First-principles data

formula  space group  case  theory  remark  result
α-cristobalite SiO2(101) with 4.9 single silanols per nm²  -  ordered monolayer of the silanetriol C2H8O3Si (O-H* + R-Si(OH)3 → O-Si(OH)2R* + H2O, R = ethyl)  rev-vdW-DF2  not checked against measurements; the silanes aren't cross-linked; a small difference, which magnifies errors  ΔE_rxn per additional molecule for a coverage change from 2.45 to 4.90 nm⁻² (exothermic if negative) -0.7 eV
Ga1 In1 O4 Zn1  P2/m, no. 10  Zn on the Ga site (ZnGa), Ga and Zn arranged in rows, +1 charge state, total spin 1, symmetry close to Cs  HSE  -  summed spin population Σρ(Ga) -0.02 electrons; summed spin population Σρ(In) -0.01 electrons; summed spin population Σρ(O) 1.99 electrons; summed spin population Σρ(Zn) 0.04 electrons